[rVV10] HfSe2Br2 (C2/m, no. 12): CBM effective mass = 0.46 m_0
[WC] Li2CuRh3S6 (R-3): CBM effective mass = 0.32 m_0
[DFT (PBEsol)] TiSnS4 (P2221): CBM effective mass = 0.65 m_0
[MS1] RbNaCa2P2 (P4mm) (remark: doubtful): CBM effective mass = 0.62 m_0
[PBEsol+D3(BJ)] ordered SiSe0.5S1.5 (C2, no. 5): CBM effective mass = 0.43 m_0
[TASK] Rb2HSeI (P21/m): CBM effective mass = 0.78 m_0
[r²SCAN+D3(BJ)-ATM] CsLuO2 (P6_3/mmc, no. 194): CBM effective mass = 0.45 m_0
[SOGGA] BaTiN2 (I-42d, no. 122): CBM effective mass = 1.44 m_0
[DFT-LDA] Rb2LuGaBrCl5 (P1): CBM effective mass = 0.68 m_0
[DFT (PBEsol)] ordered Mg0.5Zn0.5RbF3 (Fm-3m, no. 225): CBM effective mass = 0.49 m_0
[MGGAC] ordered K0.5Rb0.5CaAs0.5Sb0.5 (P4mm, no. 99): CBM effective mass = 0.77 m_0
[DFT (PBEsol)] ordered CdS0.5Se0.25Te0.25 (P-4m2, no. 115): CBM effective mass = 0.06 m_0
[r2SCAN meta-GGA] ordered Ga0.75Al0.25P0.75Sb0.25 (R3m, no. 160): CBM effective mass = 0.20 m_0
[DFT-LDA] GaAlSTe2 (Cc): CBM effective mass = 0.33 m_0
[TASK] CdHgZnTe3 (P3m1): CBM effective mass = 0.08 m_0
[LMBJ] Cs2Rb2Au2HCl (P2/m, no. 10): CBM effective mass = 0.75 m_0